According to transition-state theory on HSE06-D3(BJ)//r²SCAN+rVV10, the reaction O-H* + Hf(NMe2)4 → O-Hf(NMe2)3* + HNMe2 (Hf(NMe2)4 = tetrakis(dimethylamido)hafnium) at a full inhibitor layer of FC6H4NH2 (bound by FC6H4NH2 + OH* → C6H5NF* + H2O; 3.3 per nm²), less one molecule per cell, on amorphous HfO2 with 6.7 OH per nm² (1.19 nm² cell, gas at 10 Pa) (remark: not checked against measurements; one patch of a glass that a learned potential made; with estimated vibrations) has an Arrhenius activation energy for reaction from the adsorbed state (250 °C) of 0.65 eV, a log10 k$_{fwd}$ (k$_{fwd}$ in s⁻¹, adsorbed reactant) at 250 °C of 2.9, a log10 of the rate constant of the reverse reaction in s⁻¹ at 250 °C of 6.4 and a decadic logarithm of the reaction probability per incident molecule at 250 °C of -4.7.